When the Hf_i defect in hafnium disilicide [Cmcm, #63] is calculated with DFT (r2SCAN) (remark: not checked against measurements; its lowest form is Hf on Si's site plus Si interstitial; a lower path may exist), the ΔVm along a is 1.2 Å3, the attempt frequency for hops along the a axis (Vineyard theory) is 19 THz and the magnitude of the imaginary frequency at the saddle point for migration along a is 2.5 THz. We ran DFT (r2SCAN) on yttrium–silicon divacancy in yttrium monosilicide [Cmcm, #63] (remark: not checked against measurements; a lower path may exist; uses lower magnetic states in which it wasn't relaxed) and found that its ΔVm along a is -4.1 Å3, its attempt frequency for hops along the a axis (Vineyard theory) is 380 THz and its magnitude of the imaginary frequency at the saddle point for migration along a is 3.6 THz.